Calculated properties

[WC] MoN5Nb3Zr (Imm2): density of states within about 0.2 eV of the Fermi level = 0.345 states/eV per atom
[GGA-PBEsol] tetragonal cesium tin tribromide, +1.5% equibiaxial strain in (001): volume = 39 Å³ per atom
[SCAN0] In3AsS3 (Cm), -2.25% biaxial strain in the (010) plane: calculated smallest direct gap = 2.261 eV
[r2SCAN meta-GGA] Pb4Se3Te (R3m): volume = 40 Å³ per atom
[DFT-LDA] 4H-zinc sulphide (P63mc), -0.5% equibiaxial strain in (11-20): calculated band gap = 1.9 eV [experimental value: unstrained ZnS (4H, P63mc): band gap 3.85 eV]
[HSE06 hybrid DFT] H2SSr2 (P-3m1), +2.25% shear deformation between [1-100] and [0001]: onset of strong absorption (10 per μm) = 4.289 eV, reflectance at 589 nm = 10.94 %, refractive index at 589 nm = 1.988, extinction coefficient at 589 nm = 0.000, refractive index at 193 nm = 2.407, extinction coefficient at 193 nm = 0.899
[r2SCAN+rVV10] C4H9PO4S (Pc), +3% [001] uniaxial strain, lateral dimensions fixed: hole mass (harmonic mean over directions) = 1.883 m_e
[MACE-MPA-0 (machine-learned potential)] FeSb3Te4Y8 (R-3m): lowest optical phonon at the zone centre (negative if imaginary) = 44.69 cm⁻¹
[r2SCAN+D3(BJ)-ATM] C7H3F2N (P21/m), at 1.5 GPa (remark: doubtful): hole mass (harmonic mean over directions) = 2.621 m_e
[PBEsol+D3] F4H2Hg (C2/m) (remark: doubtful: it includes the strain energy of another functional's geometry): energy of formation = -1.6 eV per atom
[SevenNet-0 (machine-learned potential)] MgPbSSe (R3m), ordered R3m structure with 25% unlike-atom pairs: transverse speed of sound in a polycrystal = 1.998 km/s, elastic Debye temperature = 231.7 K
[r2SCAN+D3(BJ)] Bi4SSeTe4 (Cm): mean electron mass = 0.18 electron masses
[r2SCAN meta-GGA] AsCaRh (P213): volume = 22 Å³ per atom
[DSH] Al2As8Ga5In (C2), P = 3 GPa: calculated smallest direct gap = 1.890 eV
[HSE06 hybrid DFT] CdO (Fm-3m), -4.5% uniaxial strain along [001], other dimensions held: calculated band gap = 0.9 eV [experimental value: unstrained CdO (Fm-3m): optical gap 2.3 eV (direct)]
[r2SCAN+D3(BJ)-ATM+SOC] HgIrS4 (P2/m): density of states within about 0.2 eV of the Fermi level = 0.455 states/eV per atom